Simulation summary

Formula; Space group; System; Functional; Remark; Formation energy [eV]
LaNi3Cu; Imma; neutral Ni-site vacancy (6-fold site), vs. pure elements, 30 atoms/cell; WC; doubtful: it includes the strain energy of another functional's geometry; 1.24
Cs4O5At; I4; neutral O-site vacancy (site 2 of 2), vs. pure elements, 30 atoms/cell; DFT-HSE06; doubtful: it includes the strain energy of another functional's geometry; -0.05
Sr2Ag4SnGe3; P-4m2; neutral Ge-on-Ag antisite defect (site 3 of 3), vs. pure elements, 30 atoms/cell; optPBE-vdW; doubtful: it includes the strain energy of another functional's geometry; 0.11
Ga2AlPSb2; P1; neutral Al-on-Ga antisite defect (site 2 of 4), vs. pure elements, 36 atoms/cell; PET-OMAD-S (machine-learned potential); -; -0.15
MgCd2HgTe4; I-42m; neutral native Cd interstitial, vs. pure elements, 40 atoms/cell; DFT-PBEsol; -; 1.61
Zr3Nb4N7; Cm; neutral Nb vacancy (site 1 of 4), 42-atom cell, from the pure elements; DFT-r2SCAN; -; 0.95
Ca3BPO3; P63/mmc; neutral native P interstitial, vs. pure elements, 48 atoms/cell; DFT-r2SCAN; -; 1.36
HfZr2N; Immm; neutral Hf-site vacancy, vs. pure elements, 36 atoms/cell; DFT-HSE06; doubtful: it includes the strain energy of another functional's geometry; 4.14
CdHgTe2; Pm; neutral Cd-site vacancy (site 1 of 3), vs. pure elements, 24 atoms/cell; DFT-r2SCAN; -; 2.59
Pb6Sn2Se7Te; Pm; neutral Sn-on-Pb antisite defect (site 3 of 6), vs. pure elements, 32 atoms/cell; DFT-PBEsol; -; 0.16
Pb7S2Se3Te2; P-1; neutral Li interstitial, 28-atom cell, from the pure elements; DFT-r2SCAN; -; -0.35
Al3B5N5P3; Cm; neutral Al-site vacancy (site 3 of 3), vs. pure elements, 32 atoms/cell; r²SCAN+D3(BJ)-ATM; -; 5.69
ZrTiPd14; P4/mmm; neutral Pd-site vacancy (site 2 of 5), vs. pure elements, 32 atoms/cell; r²SCAN-L; doubtful: it includes the strain energy of another functional's geometry; 0.97
MgTiO3; P-1; neutral O vacancy (next to 2 Mg and 2 Ti), 30-atom cell, from the pure elements; optB88-vdW; doubtful: it includes the strain energy of another functional's geometry; 6.38
GaAlSSe2; Cc; neutral Se-site vacancy (next to 2 Al and 1 Ga), vs. pure elements, 30 atoms/cell; DFT (LDA); doubtful: it includes the strain energy of another functional's geometry; 3.23
HfFe4Pt; F-43m; neutral Hf-site vacancy, vs. pure elements, 24 atoms/cell; MS-B86bl; doubtful: it includes the strain energy of another functional's geometry; 4.49
La6ZrO12; R-3; neutral O vacancy (next to 4 La), 38-atom cell, from the pure elements; DFT-HSE06; doubtful: it includes the strain energy of another functional's geometry; -2.21
La2CuZn4Al3; P-4m2; neutral Zn-site vacancy (site 2 of 3), vs. pure elements, 30 atoms/cell; r²SCAN+SOC; doubtful: it includes the strain energy of another functional's geometry; 1.37
TiPd5Si; P4/mmm; neutral Pd-site vacancy (11-fold site), vs. pure elements, 28 atoms/cell; MS2; doubtful: it includes the strain energy of another functional's geometry; 2.44
Cd4SnGeO8; C2/m; neutral O-site vacancy (next to 1 Ge), vs. pure elements, 28 atoms/cell; MACE-MPA-0 (machine-learned potential); -; 2.85
Cd5HgTe6; P1; neutral Hg-on-Te antisite defect (site 1 of 6), vs. pure elements, 24 atoms/cell; DFT-r2SCAN; -; 2.82
TaCo2Al5; I4/mmm; neutral Ta-site vacancy, vs. pure elements, 40 atoms/cell; DFT-PBEsol; -; 1.44
W2B3; Imm2; neutral W-site vacancy (8-fold site), 25-atom host supercell, B-rich regime; DFT-HSE06; doubtful: it includes the strain energy of another functional's geometry; 3.09
Pd5Ag; P4/mmm; neutral O interstitial, 54-atom cell, Pd-rich; r²SCAN+D3(BJ); doubtful: it includes the strain energy of another functional's geometry; 0.69